formula	case	theory	remark	reaction threshold energy from thermochemistry at 0 K [eV]
process MoH$_{3}$(g) + e⁻ → MoH$_{2}$(g) + H⁺(g) + 2e⁻	-	B2GP-PLYP-D3(BJ)//ωB97X-D3(BJ)	not checked against measurements	15.95
gas-phase dissociative ionization e⁻ + SiCpMe2 → SiMe2⁺ + Cp + 2 e⁻	-	CCSD(T)//ωB97X-D3(BJ)	not checked against measurements	9.87
gas-phase dissociative ionization e⁻ + EtCpH → C6H7 (SMILES [CH2]C1=CC=CC1) + CH3⁺ + 2 e⁻	parent molecule: 1-ethylcyclopentadiene	PBE0-D3(BJ)//ωB97X-D3(BJ)	-	12.80
process SiCl$_{3}$(NH$_{2}$)(g) + e⁻ → SiCl$_{2}$(NH$_{2}$)(g) + Cl⁺(g) + 2e⁻	-	r2SCAN-D4//ωB97X-D3(BJ)	not checked against measurements	17.64